DFT results

Within r²SCAN+rVV10, the reaction O-H* + Ru(EtCp)2 → O-Ru(EtCp)* + EtCpH (Ru(EtCp)2 = bis(ethylcyclopentadienyl)ruthenium) at a full inhibitor layer of aniline (bound by aniline + OH* → C6H6N* + H2O; 4.9 per nm²), less one molecule per cell, on hydroxylated wurtzite ZnO(0001), with 5.6 bridging OH per nm² (1.44 nm² cell) (remark: not checked against measurements; from a constrained structure, not a true saddle; the polar slab has an unscreened field) is found to have a ΔETS (vs. separated reactants) of 5.11 eV, a transition-state energy relative to the adsorbed state of 5.84 eV and an inhibitor-induced shift in transition-state energy (inhibited minus uninhibited surface, each at its best site) of 4.36 eV.
Within ωB97M-V//r²SCAN+rVV10, the reaction O-H* + Cu(dmap)2 → O-Cu(dmap)* + Hdmap (Cu(dmap)2 = bis(1-dimethylamino-2-propoxo)copper) at a full inhibitor layer of (dimethylamino)trimethylsilane (bound by SiMe3(NMe2) + H* → SiC3H9* + C2H7N; 0.7 per nm²) on methylated amorphous SiO2 with 2.8 Si-CH3/nm² and 1.4 OH/nm² (model of SiOCH) (supercell area of 1.45 nm²) (remark: not checked against measurements; one patch of a glass that a learned potential made; the slab may have a lower form) is found to have a ΔETS (vs. separated reactants) of -0.45 eV, a transition-state energy relative to the adsorbed state of 0.55 eV, an inhibitor-induced shift in transition-state energy (inhibited minus uninhibited surface, each at its best site) of 0.69 eV, an adsorbed-product state energy with respect to the isolated reactants of -0.79 eV and a reaction energy from the separated reactants to the separated products of 0.54 eV.
Within rev-vdW-DF2//r²SCAN+rVV10, the reaction Ru(EtCp)2 → C14H17Ru* + H* (by C-H scission; Ru(EtCp)2 = bis(ethylcyclopentadienyl)ruthenium) at a full inhibitor layer of bis(dimethylamino)dimethylsilane (bound by SiMe2(NMe2)2 → SiC6H17N2* + ½ H2; 0.7 per nm²) on bare (0001) face of cobalt (supercell area of 1.47 nm²) (remark: not checked against measurements; the inhibitors move aside, over an unknown barrier) is found to have a transition-state energy relative to the adsorbed state of 0.30 eV.
The reaction C8H18O3P* + H2 → OctPO3H2 + H* at a full inhibitor layer of octylphosphonic acid (bound by OctPO3H2 → PC8H18O3* + ½ H2; 5.4 per nm²) on bare (111) face of copper (at a gas pressure of 10 Pa, in a 1.48 nm² simulation cell) was studied in transition-state theory on optB88-vdW//r²SCAN+rVV10 (remark: r2SCAN+rVV10 missed its lab check on layers' densities and losses; other bonds change too), where its Arrhenius activation energy for product desorption into the gas phase at 250 °C equals 1.39 eV and its common logarithm of k_des in s⁻¹ for the volatile product at 250 °C equals 9.9.
Within transition-state theory on optB88-vdW//r²SCAN+rVV10, the reaction O-H* + Ru(EtCp)2 → O-Ru(EtCp)* + EtCpH (Ru(EtCp)2 = bis(ethylcyclopentadienyl)ruthenium) at a full inhibitor layer of 3-hexyne (bound by hexyne + H* → C6H11*; 2.7 per nm²) on amorphous MoO3 with 4.1 OH/nm² (model of the native oxide on Mo) (at a gas pressure of 10 Pa, in a 1.46 nm² simulation cell) (remark: not checked against measurements; a higher saddle may lie on the way; a lower path may exist; from a constrained structure, not a true saddle; one patch of a glass that a learned potential made; with estimated vibrations) is found to have a log10 of the net turnover frequency in s⁻¹ at 150 °C, neglecting competing reactions of -19.6, a log10 of the net turnover frequency in s⁻¹ at 250 °C, neglecting competing reactions of -16.1 and a log10 of the net turnover frequency in s⁻¹ at 350 °C, neglecting competing reactions of -13.7.
Within r²SCAN+rVV10, the reaction [C4H9S]* + SiH(NMe2)3 → NMe2* + [C4H9S]SiH(NMe2)2 (SiH(NMe2)3 = tris(dimethylamino)silane) at a full inhibitor layer of butanethiol (bound by BuSH → C4H9S* + ½ H2; 5.7 per nm²), less one molecule per cell, on bare (0001) face of ruthenium (supercell area of 1.57 nm²) (remark: not checked against measurements; from a constrained structure, not a true saddle) is found to have a ΔETS (vs. separated reactants) of 3.87 eV and a transition-state energy relative to the adsorbed state of 4.47 eV.
Within rev-vdW-DF2//r²SCAN+rVV10, the reaction O-[C8H11O2Si]* + MoCl5 → O-MoCl4* + [C8H11O2Si]Cl at a full inhibitor layer of trimethoxy(phenyl)silane (bound by SiPh(OMe)3 + H* → SiC8H11O2* + CH4O; 1.8 per nm²), less one molecule per cell, on OH-terminated amorphous Al2O3 (7.2 OH nm⁻²) (supercell area of 1.11 nm²) (remark: not checked against measurements; an unconfirmed saddle; one patch of a glass that a learned potential made; the slab has a lower form) is found to have a ΔETS (vs. separated reactants) of -0.23 eV and a transition-state energy relative to the adsorbed state of 1.22 eV.
The reaction MoCl5 → MoCl4* + Cl* at a full inhibitor layer of butanethiol (bound by BuSH → C4H9S* + ½ H2; 6.5 per nm²) on clean NiAl(110) (supercell area of 0.92 nm²) was studied in optB88-vdW//r²SCAN+rVV10 (remark: not checked against measurements; a surface atom is drawn up, over an unknown barrier; the inhibitors move aside, over an unknown barrier), where its adsorbed-product state energy with respect to the isolated reactants equals 0.17 eV.
The reaction [C8H17S]* + Hf(NMe2)4 → NMe2* + [C8H17S]Hf(NMe2)3 (Hf(NMe2)4 = tetrakis(dimethylamido)hafnium) at a full inhibitor layer of 1-octanethiol (bound by OctSH + OH* → C8H17S* + H2O; 4.2 per nm²), less one molecule per cell, on OH-terminated amorphous HfO2 (6.7 OH nm⁻²) (supercell area of 1.19 nm²) was studied in r²SCAN+rVV10 (remark: not checked against measurements; one patch of a glass that a learned potential made), where its adsorbed-product state energy with respect to the isolated reactants equals -0.15 eV.
Within transition-state theory on optB88-vdW//r²SCAN+rVV10, the reaction [C6H17N2Si]* + Mo(CO)6 → [C6H17N2Si]Mo(CO)5* + CO at a full inhibitor layer of bis(dimethylamino)dimethylsilane (bound by SiMe2(NMe2)2 → SiC6H17N2* + ½ H2; 2.0 per nm²) on bare (110) face of molybdenum (at a gas pressure of 10 Pa, in a 1.54 nm² simulation cell) (remark: not checked against measurements; an unconfirmed saddle; other bonds change too; with estimated vibrations) is found to have a lg(k/s⁻¹) for the reaction starting from the adsorbed state, 250 °C of -9.5.
Within transition-state theory on rev-vdW-DF2//r²SCAN+rVV10, MoCl5 adsorbed on a full inhibitor layer of 1,2-ethanedithiol (bound by ethanedithiol → C2H5S2* + ½ H2; 3.4 per nm²), less one molecule per cell, on clean TiN(100) (supercell area of 1.78 nm²) (remark: not checked against measurements; the reference layer relaxed to a lower form; with estimated vibrations) is found to have an Ea(molecular desorption, 400 °C) in the Arrhenius rate law of 3.10 eV, a log10 of the rate coefficient for molecular desorption in s⁻¹ at 250 °C of -10.6, a log10 of the rate coefficient for molecular desorption in s⁻¹ at 400 °C of -3.9 and a log10 of the rate coefficient for molecular desorption in s⁻¹ at 550 °C of 0.3.
Within rev-vdW-DF2//r²SCAN+rVV10, the reaction O-H* + Ru(EtCp)2 → O-Ru(EtCp)* + EtCpH (Ru(EtCp)2 = bis(ethylcyclopentadienyl)ruthenium) at a full inhibitor layer of aniline (bound by aniline + OH* → C6H6N* + H2O; 4.3 per nm²), less one molecule per cell, on amorphous InGaZnO4 with 6.9 OH per nm² (1.16 nm² cell) (remark: not checked against measurements; a spectator ligand has slipped on or left its metal; from a constrained structure, not a true saddle; one patch of a glass that a learned potential made; the slab has a lower form) is found to have a ΔETS (vs. separated reactants) of 2.68 eV and an inhibitor-induced shift in transition-state energy (inhibited minus uninhibited surface, each at its best site) of 1.96 eV.
Within r²SCAN+rVV10, HfCl4 adsorbed on a full inhibitor layer of octylphosphonic acid (bound by OctPO3H2 → PC8H18O3* + ½ H2; 5.4 per nm²) on bare (110) face of tungsten (supercell area of 1.48 nm²) is found to have a minimum Hf(molecule)–H(inhibitor) distance of 3.17 Å, a precursor Hf height above the top non-hydrogen atom of the undisturbed layer of 1.5 Å and a net Bader charge of the adsorbed molecule of -0.10 e.
Within r²SCAN+rVV10, bis(ethylbenzene)molybdenum adsorbed on amorphous Si3N4 with 4.3 F and 4.3 NH per nm² (1.16 nm² cell) (remark: crowded by its periodic images; one patch of a glass that a learned potential made; the slab has a lower form) is found to have a dipole moment change per cell upon adsorption (positive end outward = positive) of 0.10 e Å, a zero-point correction to the adsorption energy, ΔE_ZPE of 0.02 eV and a harmonic adsorption entropy at 250 °C and 1 bar of -191 J/(mol K).
Within rev-vdW-DF2//r²SCAN+rVV10, MoCl5 adsorbed on a full inhibitor layer of acetylacetone (enol) (bound by Hacac + OH* → C5H7O2* + H2O; 2.8 per nm²) on Cu2O(100) slab with 5.6 bridge-bonded OH per nm² (native Cu oxide model) (supercell area of 1.43 nm²) (remark: not checked against measurements; the adsorbed precursor is ionized, so this holds only at about one per cell) is found to have an adsorption energy for molecular (undissociated) adsorption, negative if favorable of -1.38 eV.
The reaction Si-H* + Hf(OiPr)4 → Si-OiPr* + HfH(OiPr)3 (Hf(OiPr)4 = tetraisopropoxohafnium) on Si(100) (2×1) reconstructed surface with every dimer atom capped by one H (at a gas pressure of 10 Pa, in a 2.36 nm² simulation cell) was studied in transition-state theory on rev-vdW-DF2//r²SCAN+rVV10 (remark: this method missed its lab check on sticking probabilities), where its Arrhenius activation energy at 250 °C, relative to the adsorbed state equals 0.92 eV, its lg(k/s⁻¹) for the reaction starting from the adsorbed state, 250 °C equals 3.0, its log10 of the backward rate constant (s⁻¹) at 250 °C equals 7.4 and its log10 of the reaction probability per impingement at T = 250 °C equals -10.3.
Within transition-state theory on r²SCAN+rVV10 (no better than guessing on published processes), the initial uptake of tricarbonyl(trimethylenemethane)ruthenium with no inhibitor on bare Ru(0001) versus β-Si3N4(0001) with 6.0 Cl and 6.0 NH per nm² (under 10 Pa of precursor) (remark: this method missed its lab check on sticking probabilities; first steps on ideal surfaces, not a film's selectivity; this approach missed its lab check on selectivity; uptake on Ru(0001) may be too high) is found to have a log10 of the uptake rate on Ru(0001) over that on chlorinated Si3N4 at 150 °C of 21.9, a log10 of the uptake rate on Ru(0001) over that on chlorinated Si3N4 at 250 °C of 18.3 and a log10 of the uptake rate on Ru(0001) over that on chlorinated Si3N4 at 350 °C of 15.9.
Within transition-state theory on rev-vdW-DF2//r²SCAN+rVV10, the reaction [C2H6N]* + HfCl4 → Cl* + [C2H6N]HfCl3 at a full inhibitor layer of bis(dimethylamino)dimethylsilane (bound by SiMe2(NMe2)2 → SiC4H12N* + C2H6N*; 1.3 per nm²) on bare cubic TaN(100), distorted (1.54 nm² cell, gas at 10 Pa) (remark: not checked against measurements; from a constrained structure, not a true saddle; its electronic state is in doubt; the ideal slab's distortion is peculiar to this cell; the true top may be higher; with estimated vibrations) is found to have an Arrhenius activation energy at 250 °C, relative to the adsorbed state of 1.18 eV, a lg(k/s⁻¹) for the reaction starting from the adsorbed state, 250 °C of 1.8 and a log10 of the reaction probability per impingement at T = 250 °C of -5.6.
H2 adsorbed on amorphous Ta2O5 with 4.7 OH per nm², carrying the product of O-H* + MoOCl4 → O-MoOCl3* + HCl (supercell area of 1.27 nm²) was studied in transition-state theory on r²SCAN+rVV10 (remark: not checked against measurements; one patch of a glass that a learned potential made; the precursor's own reaction is doubtful; the slab has a lower form), where its base-10 logarithm of the Arrhenius A factor for non-dissociative desorption in s⁻¹ at 250 °C equals 12.9, its log10 of the rate coefficient for molecular desorption in s⁻¹ at 250 °C equals 13.0, its log10 of the rate coefficient for molecular desorption in s⁻¹ at 350 °C equals 13.0 and its log10 of the rate coefficient for molecular desorption in s⁻¹ at 450 °C equals 13.0.
The reaction O-H* + MoF6 → O-MoF5* + HF on Si0.5Ge0.5(100) with OH on the Si end and H on the Ge end of each dimer, placed on alternate sides of the row (at a gas pressure of 10 Pa, in a 1.22 nm² simulation cell) was studied in transition-state theory on optB88-vdW//r²SCAN+rVV10 (remark: r2SCAN+rVV10 missed its lab check on sticking probabilities; one random arrangement of the alloy), where its log10 of the backward rate constant (s⁻¹) at 250 °C equals 4.0 and its log10 of the reaction probability per impingement at T = 250 °C equals -0.2.
Within optB88-vdW//r²SCAN+rVV10, HfCl4 adsorbed on a full inhibitor layer of (dimethylamino)trimethylsilane (bound by SiMe3(NMe2) + H* → SiC3H9* + C2H7N; 2.3 per nm²) on hydroxylated rutile SnO2(110) with terminal and bridging OH at 4.7 and 4.7 per nm² respectively (supercell area of 1.29 nm²) (remark: not checked against measurements; sensitive to the slab's thickness) is found to have an adsorption energy for molecular (undissociated) adsorption, negative if favorable of -0.39 eV.
Within transition-state theory on optB88-vdW//r²SCAN+rVV10, the reaction HfCp(NMe2)3 → C11H22HfN3* + H* (by C-H scission; HfCp(NMe2)3 = (cyclopentadienyl)tris(dimethylamido)hafnium) on bare NiSi(010), in the setting Pnma, whose b is the shortest axis (1.13 nm² cell, gas at 10 Pa) (remark: r2SCAN+rVV10 missed its lab check on sticking probabilities; assumes that the H is carried off; crowded by its periodic images; the slab has a lower form) is found to have a log10 of the net turnover frequency in s⁻¹ at 150 °C, neglecting competing reactions of -4.1, a log10 of the net turnover frequency in s⁻¹ at 250 °C, neglecting competing reactions of -2.3, a log10 of the net turnover frequency in s⁻¹ at 350 °C, neglecting competing reactions of -3.0 and a log10 of the net turnover frequency in s⁻¹ at 450 °C, neglecting competing reactions of -3.6.
The reaction Ru(C5H5)* + H2 → RuH* + CpH on amorphous WO3 with 4.1 OH per nm² (a model of tungsten's native oxide), carrying the product of O-H* + RuCp2 → O-Ru(C5H5)* + CpH (at a gas pressure of 10 Pa, in a 1.46 nm² simulation cell) was studied in transition-state theory on rev-vdW-DF2//r²SCAN+rVV10 (remark: not checked against measurements; one patch of a glass that a learned potential made; the precursor's own reaction is doubtful; with estimated vibrations), where its Arrhenius activation energy at 250 °C, relative to the adsorbed state equals 1.11 eV, its lg(k/s⁻¹) for the reaction starting from the adsorbed state, 250 °C equals -0.9, its log10 of the backward rate constant (s⁻¹) at 250 °C equals 5.5, its Arrhenius activation energy for product desorption into the gas phase at 250 °C equals 3.13 eV, its common logarithm of k_des in s⁻¹ for the volatile product at 250 °C equals -12.0 and its log10 of the forward rate per site in s⁻¹ at 250 °C, ignoring the reverse reaction equals -7.9.
Within r²SCAN+rVV10, the reaction RuEt(CO)2* + H2 → RuH(CO)2* + C2H6 on wurtzite CoO(0001) with 5.7 bridging OH per nm² (a model of cobalt's native oxide), carrying the product of O-H* + RuCpEt(CO)2 → O-RuEt(CO)2* + CpH (supercell area of 1.40 nm²) is found to have a Bader charge on the reacting Ru atom in the transition state of 1.08 e and a Bader charge on the reacting C atom in the transition state of -0.22 e.